DFT results

- VNiAs in Pnma: PBEsol+DMFT at 600 K with a fixed double counting share of the density of states projected onto magnetic ions at the poorer gap edge in dynamical mean-field theory (0 if there is no gap or a wide band sets it) 0.0 %